hydroxylated (-111) face of monoclinic-phase HfO2 bearing 2.3 terminal and 2.3 bridging OH groups per square nanometer, surface Hf atom (bonded to 6 O, and to N of the adsorbate; 1.8 Å below the adsorbate-free surface's top heavy atom; one of 2 alike) beside the adsorbed product of the step O-Hf(NEtMe)3* + O3 → O-Hf(NEtMe)2(NMeCHMe-OOOH)* (earlier: Hf(NEtMe)4 binds at O-H and loses NEtMe as HNEtMe), 0.76 nm⁻² coverage; PBEsol ΔSCF on r2SCAN+rVV10 geometries (remark: its lab check passed, but had no case like this; its calibration, in a metal, may not carry over; the product may have lower forms; less sure for a transition metal in a compound); Hf 4f7/2 BE (vs. E_vac of the adsorbate-free surface, one-point calibration to experiment) 20.98 eV